First-principles data

Compound  Symmetry  System  Theory  Remark  Result
Ru  P63/mmc  Mn on Ru's site at the I1 stacking fault on (0001)  RPBE on r²SCAN geometries  not checked against measurements  segregation energy (on the site nearest the fault plane, negative if bound) -0.093 eV
SiC  #186  germanium substituting for carbon at a double Shockley-type stacking fault on (0001), (6,2) in Zhdanov notation,, 4H polytype, Zhdanov notation read towards the Si face, charge state 0  r²SCAN (VASP)  not checked against measurements  segregation energy (on the site nearest the fault plane, negative if bound, from the bulk's cubic site) 0.025 eV; segregation energy (on the lowest site near the fault, negative if bound, from the bulk's cubic site) 0.015 eV
Cu  #225  Cu-site Au at the (111) ISF  RPBE on r²SCAN geometries  not checked against measurements  segregation energy (on the site nearest the fault plane, negative if bound) -0.009 eV
Rh  Fm-3m  Cu on Rh's site at the top of the slip by 1/6[11-2] on (111)  r2SCAN meta-GGA  not checked against measurements  segregation energy (on the site nearest the fault plane, negative if bound) -0.115 eV; change in the fault energy per 1% of sites (estimated for a dilute random solution) -5.2 mJ/m²
InP  F-43m  Sc on In's site at the coherent twin boundary on (111), a rotation twin, charge 0  r²SCAN (VASP)  not checked against measurements  segregation energy (on the site nearest the fault plane, negative if bound) -0.031 eV; change in the fault energy per 1% of sites (of the In sites, estimated for a dilute random solution) -0.6 mJ/m²
CoSi(100) slab with one In atom substituted at the Co site 3.0 Å below its Co/Si-terminated surface  -  -  BEEF-vdW on rescaled rev-vdW-DF2 geometries  the same calculation in rev-vdW-DF2 missed its lab check on pure metals; metastable, as a structure with a displaced host atom lies over 1 eV lower  segregation energy (from the like site 4.3 Å deep, negative if this site is favored) -0.59 eV
GaN  #186  Ga-site Y at an IDB* on the (10-10) plane, in the q = 0 charge state  HSE06 on r²SCAN geometries  not checked against measurements  segregation energy (on the site nearest the fault plane, negative if bound) -0.134 eV